Calculated properties

Q: What does r2SCAN+rVV10 give for the reaction O-H* + Sn(iPr)(NMe2)3 → O-Sn(iPr)(NMe2)2* + HNMe2 (first ligand exchange) on α-cristobalite SiO2(101) at a hydroxyl coverage of 4.9 nm⁻² (one OH per silanol Si) (simulation cell of area 1.63 nm²) (remark: other bonds change too)?
A: The ZPE contribution to ΔE_rxn (separated products relative to separated reactants) is 0.05 eV.

Task: estimate the PBEsol ΔSCF on r2SCAN+rVV10 geometries result for a Cl atom (bonded to Si, and to Hf of the surface; accepting an H bond from O) of intact adsorbed SiMe3Cl on hydroxylated monoclinic HfO2(-111), with 2.3 terminal OH, 2.3 bridging OH and 2.3 H2O per nm² (coverage 0.76 per nm²) (remark: not checked against measurements).
Answer: Cl 2p3/2 binding energy shift relative to Cl bonded to Si in gas-phase trimethylchlorosilane -0.40 eV

Task: estimate the rev-vdW-DF2 result for the bond scission of adsorbed CFO that gives CO* and F* on rhodium (100) (remark: the saddle is mainly another motion than the bond's breaking).
Answer: C–F distance in the transition state, breaking bond 1.43 Å, transition-state imaginary-mode wavenumber with immobile slab atoms, sign dropped 35 cm^-1, net charge on the adsorbate at the saddle point (Bader partitioning) -0.37 e and ZPE correction to the forward barrier -0.01 eV

Q: What does rev-vdW-DF2 give for S in place of one Ti atom 1.1 Å below the Si/Ti-terminated Ti5Si3(0001) surface (S relaxes off the site) (remark: this method missed its lab check on pure metals; metastable, as the impurity lies over 1 eV lower away from the site)?
A: The substitution energy of S for Ti (S referenced to gas-phase H2S minus H2, Ti to solid Ti) is 2.24 eV and the segregation energy E_seg with respect to the same type of site at a depth of 3.8 Å (negative if this site is favoured) is 0.02 eV.